We ran HSE06 on Sc<sub>Si</sub>-Mg<sub>Si</sub> in 4H-SiC (4H polytype, charge -1, spin 1, on the hexagonal site of Si and the quasi-cubic site of Si, about C1 symmetry, nucleus: Si with 4 C at 1.81 to 1.89 Å, 1.81 Å from the atom with the most spin) (remark: the ground state is unsure; the isotropic part lacks core polarization) and found that its ²⁹Si principal hyperfine coupling constant (smallest in magnitude) is 13.3 MHz, its middle principal silicon-29 HFC value by magnitude is 13.7 MHz and its ²⁹Si principal hyperfine coupling constant of largest magnitude is 14.3 MHz.